First-principles data

When C on O's site next to Mg on Hf's site in monoclinic HfO2 [P21/c] (charge -1, spin 1/2, on the O site with 3 Hf at a mean 2.08 Å, about C1 symmetry, nucleus: O with 4 Hf at 2.15 to 2.22 Å, 2.65 Å from the atom with the most spin) is calculated with r²SCAN on HSE06 geometries (remark: this charge is never the stable one), the net unpaired spin inside the atomic Voronoi polyhedron is 0.033 electrons. When substitutional vanadium on the Si site complexed with substitutional S on the C site in 4H-silicon carbide (4H polytype, charge 0, spin 3/2, on the quasi-cubic site of C and the quasi-cubic site of Si, about Cs symmetry, nucleus: Si with 4 C at 1.81 to 1.91 Å, 3.2 Å from the atom with the most spin, mean of 2 alike) is calculated with PBEsol on HSE06 geometries, the net unpaired spin inside the atomic Voronoi polyhedron is 0.029 electrons.